Calculated properties

According to r2SCAN+rVV10, a (111) superlattice of perovskite SrZrO3 and BaZrO3 (3 and 1 cation planes in turn, stress-free) (remark: not checked against measurements) has an E − 0.75 E(perovskite SrZrO₃) − 0.25 E(perovskite BaZrO₃) of 45.2 meV per formula unit.